When interstitial Ir in α-quartz SiO2 (P3221) (charge 0, spin 1/2, about C1 symmetry, nucleus: O with 2 Si at 1.63 to 2.03 Å and 1 Ir at 1.97 Å, 1.97 Å from the atom with the most spin) is calculated with DFT-HSE06, the principal component of A(¹⁷O) with the smallest absolute value is 0.07 MHz, the ¹⁷O principal hyperfine coupling constant (middle by magnitude) is 2.39 MHz, the oxygen-17 hyperfine interaction tensor eigenvalue farthest from zero is -18.0 MHz and the A_iso^core(¹⁷O) is 2.73 MHz. When the band of the antisymmetric N-H stretch of NH2 bonded to two Hf (3 modes per cell) at the reacting site before the step N-H* + HfCl4 → N-HfCl3* + HCl on aminated monoclinic HfO2(001), with 3.8 bridging NH2 and 3.8 bridging OH per nm² (1.1 nm² cell) is calculated with r2SCAN+rVV10 (remark: not checked against measurements), the IR band intensity per simulation cell (electric field along the surface normal) is 3.8 km/mol.